Calculated properties

PET-OMAD-S (machine-learned potential) gives Ta2VN3 (P-6) (uniaxial strain ∥ [1-100]: -0.8%) a strain-induced change in total energy of 0.628 meV per atom and a σ (uniaxial, tension positive) of -2.711 GPa. PBEsol gives ordered Hf0.25Zr0.25Ti0.5O2 (P2) an E_form of -3.35 eV per atom. WC gives Co2Ni5 (Immm) a magnetic moment of 0.92 μB/atom. RPBE predicts that RuCuAl (F-43m) has a mean atomic volume of 15.6 Å³ per atom. MACE-MPA-0 (machine-learned potential) gives TbInAs (P-6m2) a lowest optical-branch frequency at the BZ center (negative for an imaginary mode) of -30.19 cm-1. PBE predicts that ordered Sn0.8Ge0.2S0.2Te0.8 (R3m) has a mean atomic volume of 30.6 Å³ per atom. PBEsol gives alpha-Ti (P63/mmc) a ρλ perpendicular to the c-axis of 12.39 10⁻¹⁶ Ω m² and a product of resistivity and electron mean free path along the c direction of 9.656 10⁻¹⁶ Ω m². PBE+D3(BJ) predicts that AgH4GaO4 (P2/m) has a mean distance between the silver site and the 6 closest atoms of 2.495 angstrom.